With GGA-PBEsol, we obtain for δ-tungsten mononitride (P-6m2) (at 4 gigapascals) a N(E) within ~0.2 eV of E$_F$ of 0.481 states/eV per atom and a Fermi-surface average of v$_F$ of 7.462 10⁵ m/s.

With revPBE, we obtain for Y2PTe2S (P-3m1) a N(E) within ~0.2 eV of E$_F$ of 1.071 states/eV per atom.

Calculations on HfZrTi$_2$O$_8$ (C222) (uniaxial [001] strain of +1.6%) with GGA-PBEsol yield a cell length a of 5.448 angstrom, a length of lattice vector b of 10.03 angstrom, a c lattice constant of 5.580 angstrom, a density ρ of 5.376 g/cm3, a mean nearest-neighbour distance of 1.980 angstrom and a d$_{min}$(Zr–first shell) of 2.032 angstrom.

Calculations on SnSSe (P3m1) (P3m1 ordering, 20% unlike pairs) with r2SCAN+D3(BJ) yield a ΔE$_f$ of -0.50 eV atom⁻¹.